MnSe2 (P-3m1), spins up-up-down | rev-vdW-DF2 | largest local magnetic moment (spin contribution): 2.718 Bohr magnetons | relative total energy (ferromagnetic start = 0): 9.355 meV per Mn atom | DOS within ~0.4 eV of E$_F$: 0.626 states/eV per atom | spin polarization P close to the Fermi level: -14.10 % [measured: MnSe2 (pyrite, Pa-3): ordered moment = 5 μB (for Mn)]